| compound | symmetry | system | theory | remark | result |
|---|---|---|---|---|---|
| a perfect crystal of CsCl-type RuAl | - | pulled normal to (111) at 0 K with the lateral lattice held and no shear, in its smallest cell, which allows no slip | DFT-PBEsol | not checked against measurements | ideal tensile strength (the highest normal stress) 32.9 GPa |
| ordered Hf₀.₅Zr₀.₅O₂ | Pc, No. 7 | Ga_Hf-W_Hf pair, polar orthorhombic phase, Hf and Zr in alternate (001) planes, charge -2, spin 3/2, about C1 symmetry, nucleus: Hf with 7 O at 2.04 to 2.26 Å, 3.43 Å from the atom with the most spin | DFT-HSE06 | hardly checked against measurements for such a metal; the isotropic part lacks core polarization | isotropic ¹⁷⁷Hf hyperfine coupling a 4.40 MHz; axial ¹⁷⁷Hf hyperfine coupling b (A∥ = a + 2b) 0.19 MHz |
| reaction Co(tmeda)Cl2* → Co(CH3N(CH2)CH2CH2N(CH3)CH3)Cl2* + H* on Si-terminated CoSi2(111) precovered with 8.1 H per nm² | - | 1.49 nm² cell, tmeda: tetramethylethylenediamine | harmonic transition-state theory on optB88-vdW//rev-vdW-DF2 | the same calculation in rev-vdW-DF2 missed its lab check on clean surfaces' barriers; an adsorbed state may be short-lived; it may split as it lands; the layer has a lower arrangement that the search missed; the barrier may be far too high, as the path may not begin at the reactant's lowest pose; may be too fast, as any rise to the separated fragments isn't counted | log10 of the forward rate constant in s⁻¹ (200 °C) -10.0; log10 of the forward rate constant in s⁻¹ (300 °C) -5.8; log10 of the forward rate constant in s⁻¹ (400 °C) -2.9 |
| Si₃N₄/Si(111) | - | N atom (bonded to 3 Si at 1.72 to 1.84 Å; 5.0 Å from the defect's centre; 2.9 Å into the amorphous Si3N4 from the other interface) at an N vacancy (charge +1; 4.2 Å into the amorphous Si3N4 from the interface) in a stack | PBEsol ΔSCF on HSE06 geometries | atoms' shifts narrowly missed their lab check; one small model of the interface; atoms move off their sites | core-level N 1s binding-energy shift (relative to the mean line inside the amorphous Si3N4 without the defect) 1.16 eV; initial-state part of the N 1s shift (relative to the mean line inside the amorphous Si3N4 without the defect) 1.57 eV; final-state (screening) part of the N 1s shift (relative to the mean line inside the amorphous Si3N4 without the defect) -0.41 eV |
| tantalum nitride | P6̄2m, No. 189 | cleavage along the (0001) plane, ε polymorph, split-plane cleavage (one layer's atoms shared across the two surfaces), one face N-terminated, the other exposing Ta and N | RPBE on rescaled r²SCAN geometries | not checked against measurements; may be of another magnetic state | relaxed work of separation (both faces together, in the 1×1 cell) 5.44 J/m² |
| ordered AlSb₀.₇₅As₀.₂₅ | P4̄3m, No. 215 | Nb_Al defect, alloy with an ordered atomic arrangement | r²SCAN+rVV10 with HSE06 band edges | - | highest stable charge 1 e; lowest stable charge 0.00 e |
| an O vacancy near the interface of SiO2 on the polar faces of GaN | - | 1.2 Å into the amorphous SiO2 from interface 1, the Ga face, (0001), of GaN against SiO2, total charge 0, reaction: the O vacancy + H2 → 2 H on its cations | DFT-r2SCAN | one path at one site in one model; more than one step, with one saddle converged; not checked against measurements | energy of the transition state relative to the neutral site alone and H2 in the gas 1.46 eV |
| O vacancy with added H and F near the interface of amorphous HfO₂ on amorphous SiO₂ | - | 0.3 Å into the a-HfO₂ from interface 1 | HISS | one site in one model; a metastable level in HSE06; the same calculation in HSE06 missed its lab check | transition level above valence band of amorphous HfO2 (+1/0) 1.58 eV; transition level above valence band of amorphous HfO2 (-1/-2) 4.80 eV |
| amorphous mixed oxide of indium, gallium and zinc in the atomic proportions 1:4:1 | - | Ga atom (bonded to 4 O; 3.94 Å from the defect) at an O vacancy (charge 0; the missing O was bonded to 1 Ga and 2 Zn; nearest metals Zn at 1.5 Å, Ga at 1.7 Å, Zn at 1.9 Å, Ga at 3.2 Å and In at 3.6 Å) | LAK on r²SCAN geometries | such values missed their lab check; a learned potential made the glass; includes a lasting rearrangement of the glass | quadrupole coupling C_Q of ⁷¹Ga 17.5 MHz |
| H_i near the Al₂SiO₅/GaN(0001) interface | - | z = 3.3 Å into the a-Al₂SiO₅ from interface 2, GaN N face (0001̄) against amorphous Al₂SiO₅, coordination 1 O (q = +1) and 2 Al (q = -1) | DFT-HSE06 | one site in one model; one charge is only metastable; this method missed its lab check | transition level above valence band of GaN (+1/0) 5.10 eV; transition level below conduction band of GaN (+1/0) -1.89 eV; transition level above valence band of amorphous Al2SiO5 (+1/0) 6.00 eV; transition level below conduction band of amorphous Al2SiO5 (+1/0) -0.29 eV |
| gaseous ScHCl2 | - | name: dichlorohydridoscandium | binary-encounter-Bethe (BEB) theory on G0W0 levels//ωB97X-D3(BJ) | not checked against measurements | peak total electron-impact ionization cross section 11.0 Å²; electron energy at the peak of the ionization cross section 68 eV |
| Ir(111) with a quarter monolayer of O adsorbed at fcc hollows in a (2×2) pattern | - | surface Ir atom (bonded to O and 9 Ir, and to Cl of the adsorbate; 1.1 Å below the adsorbate-free surface's top heavy atom) beside intact adsorbed MoOCl4, at a coverage of 0.98/nm² | PBEsol ΔSCF on r²SCAN+rVV10 geometries | its lab check passed, but had no case like this; at best metastable, as a reacted form is lower | core-level Ir 4f7/2 binding energy (from the Fermi level, calibrated to one measured line) 60.94 eV; core-level Ir 4f7/2 binding-energy shift (relative to the substrate's own line) 0.13 eV |
| Ta at the Rh/SiO₂ coincidence phase boundary, (111) plane of Rh against the O-terminated (0001) plane of α-quartz SiO₂ | - | 1 solute per 0.81 nm², 13:4 surface unit cell match, twist angle 13.9°, SiO₂ strain -1.5% and -1.5% | RPBE | not checked against measurements; an idealized interface, with no sites tried inside the SiO2; may depend strongly on the coverage | segregation energy from a substitutional site in bulk Rh (negative if bound) (most stable site) -2.44 eV |
| hydroxylated α-cristobalite SiO₂(101) (single silanols, 4.9 OH/nm²) | - | reaction O-AlH2(NEtMe2)* + NH3 → O-AlH(NH2)(NEtMe2)* + H2 (co-reactant's ligand exchange; following O-H* + AlH3(NEtMe2) → O-AlH2(NEtMe2)* + H2; the grafted Al is bonded to one O of the surface), periodic cell with a 1.63 nm² cross section | transition-state theory on rev-vdW-DF2//r²SCAN+rVV10 | r2SCAN+rVV10 missed its lab check on barriers; a lower path may exist | log10 of the rate of crossing the barrier in s⁻¹ (from the gas at 1 Torr, per free site, 100 °C) 3.1; log10 of the rate of crossing the barrier in s⁻¹ (from the gas at 1 Torr, per free site, 200 °C) 2.9; log10 of the rate of crossing the barrier in s⁻¹ (from the gas at 1 Torr, per free site, 300 °C) 2.7; log10 of the rate of crossing the barrier in s⁻¹ (from the gas at 1 Torr, per free site, 400 °C) 2.6; log10 of the rate constant of crossing the barrier in s⁻¹ (from the adsorbed state, 100 °C) 4.8; log10 of the rate constant of crossing the barrier in s⁻¹ (from the adsorbed state, 200 °C) 6.3 |
| BaF₂(111) | - | reaction Ba(CO)* + 2 F* → Ba vacancy + BaF2(CO)(g) at a top Ba atom (originally bonded to 7 F), lateral cell area of 1.48 nm² | RPBE//r²SCAN+rVV10 | not checked against measurements | desorption energy of the etch product 4.17 eV |
| SiH₄* dissociation to SiH₃* + H* on F/Ru(0001) with 11.8 F atoms/nm² | - | simulation cell of 1.02 nm² in the surface plane | r²SCAN+rVV10//rev-vdW-DF2 | the same calculation in rev-vdW-DF2 missed its lab check on clean surfaces' barriers; the barrier may be too high, as the path starts above the reactants' lowest state; the layer rearranges into a higher form than its reference, and a lower one may exist; a lower path, on which other bonds change too, may exist; the barrier may be too low, as DFT didn't follow the whole path; any barrier to entering the layer is left out | energy of the transition state relative to the gas-phase reactant -0.49 eV |
| amorphous In-Zn-O with In:Zn = 1:5 | - | Zn atom (neighbours O at 1.89, 1.90, 1.91 and 2.26 Å; nearest metal Zn at 2.89 Å; 2.17 Å from the defect) at interstitial H (charge +1; as a hydroxyl; nearest metals Zn at 2.2 Å, Zn at 2.4 Å, Zn at 2.4 Å, Zn at 2.7 Å and In at 2.7 Å) | HSE06 ΔSCF on r²SCAN geometries | not checked against measurements; a learned potential made the glass; includes a lasting rearrangement of the glass; without the cell's charged background, about 0.2 eV higher per unit of positive charge | core-level Zn 2p binding-energy shift (relative to its element's mean in the defect-free film) 0.41 eV |
| hafnium nitride | Fm3̄m, No. 225 | In diffusing by the vacancy mechanism, Hf sublattice, paired with V_Hf, rich limits at the elemental references or the onset of spontaneous vacancy formation, other compounds not considered | PBEsol on r²SCAN geometries | the same calculation in r2SCAN missed its lab check; diffusion in real samples may be far faster | activation energy of diffusion with equilibrium vacancies (Hf-rich) 6.45 eV; activation energy of diffusion with equilibrium vacancies (N-rich) 4.55 eV |
| hydrogen-terminated 4H-SiC(0001) with one Si-H bond per top-layer Si atom | - | etch step (*C)SiF3 + HF(g) + H2O(g) → *CH + H2O(g) + SiF4(g) (HF breaking the last Si-C back bond, with H2O as the proton's relay; once the site has reacted with 2 HF), periodic slab with a lateral area of 0.98 nm² | RPBE//r²SCAN+rVV10 | r2SCAN+rVV10 missed its lab check on barriers; a barrierless path may exist; a higher saddle may lie on the way; a lower path may exist; on the hexagonally stacked one of this polytype's two terraces; the saddle covers only a later part of the step | activation barrier (from the adsorbed state) 1.68 eV; transition-state energy (relative to the separated reactants) 1.38 eV |
| monoclinic ZrO2 | P21/c | Be on Zr's site, net spin 0 μB at charge 0 and 1 μB at charge -1, in a metastable form at charge -1 | DD-r²SCAN | it has rearranged away from the named sites; the same atoms are lower as another defect; one charge is never the lowest (negative U); one vibration describes it poorly; from an extrapolated curve; such barriers missed their lab check, and real ones can be far lower | classical capture barrier from the configuration-coordinate curves (electron capture at charge 0) 0.02 eV; Marcus capture barrier (electron capture at charge 0) 0.00 eV |
| isolated slab with 6 metal-atom layers built from bulk ferroelectric Pca21 Hf₀.₅Zr₀.₅O₂ in the (010) orientation | - | polar axis c, Hf and Zr in alternate planes, 2×1 cell, bare, doped with 1 Sr for Hf and 1 O vacancy per 53 Å² cell, dopants in the second cation layer | PBEsol on r²SCAN+rVV10 geometries | not checked against measurements | solution energy (taking up rock-salt SrO and giving off monoclinic HfO2) 0.084 eV per Sr; change on doping in the vacuum-level step (face near the dopants minus far face) -0.71 eV |
| hydroxylated m-HfO₂(1̄11) slab with 2.3 singly coordinated and 2.3 bridge-bonded OH groups per nm² of surface | - | surface O atom (bonded to 2 Hf, and to Zr of the adsorbate; 0.6 Å below the adsorbate-free surface's top heavy atom) beside the adsorbed product of the step O-H* + O-Zr(OH)3* → (O)2Zr(OH)2* + H2O (earlier: ZrCl4 binds at O-H and loses Cl as HCl, then H2O replaces the grafted group's Cl with OH, releasing HCl (three times)), at a coverage of 0.76/nm² | r²SCAN on r²SCAN+rVV10 geometries | the product may have lower forms | Bader charge of O (ground state) -1.28 e; Bader charge of O (with the core hole, counting its charge) -0.78 e |
| cubic gallium phosphide | - | Pt_Ga defect, μ_tot(q = -2) = 1 μB, μ_tot(q = -3) = 0 μB | DD-r²SCAN + one-dimensional multiphonon theory with HSE06 coupling | such values missed their lab check badly, and real capture can be far faster | direct multiphonon capture cross-section at 300 K (electron capture at charge -2) 2.7e-18 cm² |
| Si0.5Ge0.5(100), with OH on each dimer's Si and H on its Ge, on alternate sides of the row | - | etch step (*GeH)(*Si)2Si(OH) + HF(g) + HF(g) → (*GeH)(*Si)2SiF + HF(g) + H2O(g) (HF replacing OH, with a second HF as the proton's relay), at the Si that starts bonded to O at 1.66, Si at 2.35, Si at 2.36 and Ge at 2.47 Å, whose 1.66 Å bond breaks, 1.22 nm² cell | r²SCAN+rVV10 | one random arrangement of the alloy | zero-point correction to the activation barrier (from the adsorbed state) -0.02 eV; zero-point correction to the transition-state energy (relative to the separated reactants) 0.14 eV; zero-point correction to the co-adsorption energy of both molecules before reaction 0.16 eV; zero-point correction to the reaction energy (from the separated reactants to the separated products) 0.03 eV |
| amorphous Ga-Zn oxide (Ga:Zn = 5:1) | - | O atom (bonded to 3 Ga; 2.62 Å from the defect) at an O vacancy with one H 2.0 Å away (charge -1; as H on metal; the missing O was bonded to 3 Ga; the metals nearest to the vacant site are Ga at 1.2 Å, Ga at 1.5 Å, Ga at 2.9 Å, Ga at 3.3 Å and Ga at 3.5 Å) | DFT-r2SCAN | not checked against measurements; a learned potential made the glass; metals trap two of the electrons; includes a lasting rearrangement of the glass; without the cell's charged background, about 0.2 eV higher per unit of positive charge; with the core hole its sign may differ | initial-state O 1s binding-energy shift (relative to its element's mean in the defect-free film) 0.00 eV; initial-state O 1s binding-energy shift (relative to the same atom without the defect) 0.21 eV |
| vacuum-separated ZrO₂ (111) slab containing 6 cation layers and constructed from the monoclinic structure (space group P21/c) | - | bare surfaces, 1 Al_Zr paired with 1 H_i per 49 Å² of cell area, dopants in the cation layer just below the surface | r²SCAN+rVV10 | not checked against measurements | mean effective coordination number of Al 5.9; mean bond length of Al 1.931 Å; mean Bader charge of Al 2.52 e; shortest distance from Al to H 2.23 Å; mean change in the bond vectors far from the dopants 0.03 Å |
| macedonite (lead titanate) | - | Kᵢ defect | r²SCAN with HSE06 band edges + a hydrogenic model with r²SCAN's band mass | a lower state may be missing; the host's gap is unsure | transition level above valence band (+1/0) 3.04 eV; transition level below conduction band (+1/0) 0.01 eV |
| isolated slab with 6 metal-atom layers built from bulk ferroelectric Pca21 HfO₂ in the (111) orientation | - | P ∥ c, 1 × (OH⁻ at +P, H⁺ at −P), 2 Gd_Hf + 1 V_O per 45 Å² cell, dopants in the +P surface cation layer | r²SCAN on r²SCAN+rVV10 geometries | the same calculation in r2SCAN+rVV10 missed its lab check; includes a lasting rearrangement of the host; the doped film is only metastable with the dopants in the middle | segregation energy from the film's middle (negative if favorable) -1.268 eV per Gd |
| beta-Si3N4 | P63/m | Al on Si's site next to a vacancy of N, on the N site with 3 Si neighbours at a mean 1.73 Å, net spin 0 μB at charge 0 and 1 μB at charge -1 | HISS | from an extrapolated curve; such barriers missed their lab check, and real ones can be far lower | classical capture barrier from the configuration-coordinate curves (electron capture at charge 0) 0.30 eV |
| gaseous [IrCl(CO)2]2 | - | - | PBE0-D3(BJ) | - | Ir-Cl distance (centre to ligand) 2.381 Å; Ir-C distance (centre to ligand) 1.834 Å; distance between the two central atoms 3.101 Å |
| α-Al2O3 | R-3c | C on Al's site next to Y on Al's site, charge +2, spin 1/2, about C1 symmetry, nucleus: O with 4 Al at 1.88 to 2.05 Å, 2.34 Å from the atom with the most spin | DD-PBE0 on HSE06 geometries | - | isotropic ¹⁷O hyperfine coupling a -40.3 MHz; axial ¹⁷O hyperfine coupling b (A∥ = a + 2b) -36.5 MHz; quadrupole coupling eQVzz/h of ¹⁷O -1.70 MHz; net spin on the atom (in its Voronoi cell) 0.209 electrons |
| wurtzite AlN with Mg on 12.5% of the cation sites and Hf on 12.5% of the cation sites, with the dopants confined to every second basal plane | - | stress-free, Al36Mg6Hf6N48 cell, uniform polarization reversal through the layered hexagonal structure | DFT (LDA) | not checked against measurements | switching barrier 110.7 meV per formula unit; energy of the reversed state relative to the start, with the dopants left in place -0.1 meV per formula unit; spontaneous polarization (half the charge switched along c) 124.6 μC/cm² |